Q: What does r2SCAN+U shifted to the HSE06 gap give for La2CuFeO6 [R-3]?
A: The RI (long-wavelength limit) is 2.83, the electronic dielectric constant is 7.99, the refractive index n (λ = 589 nm) is 4.14, the long-wavelength birefringence is 0.067, the birefringence at 589 nm is 0.664 and the direct absorption onset at α = 1 μm⁻¹ is 1.86 eV.

Q: What does r2SCAN give for SrAuGe2 [Cmcm]?
A: The nearest-neighbour bond length d(Au–Ge) is 2.53 Å and the nearest-neighbour bond length d(Sr–Au) is 3.39 Å.